First-principles data

amorphous InGaZnO4 quenched at 270 K/ps, O atom (of a hydroxyl; neighbours Ga at 1.89 Å (which has 5 O), In at 2.27 Å (6 O), Ga at 2.31 Å (5 O); H at 1.002 Å; 1.0 Å from the defect) at interstitial H (charge +1; as a hydroxyl; nearest metals Ga at 2.5 Å, Ga at 2.6 Å, Ga at 2.7 Å, In at 2.8 Å and Zn at 2.8 Å) by r2SCAN with half a core hole (remark: such values missed their lab check; a learned potential made the glass) -> O K-edge XANES onset shift (same atom, with defect minus without) 1.65 eV, O K-edge XAS spectral centroid relative to that of the same atom in the absence of the defect 1.15 eV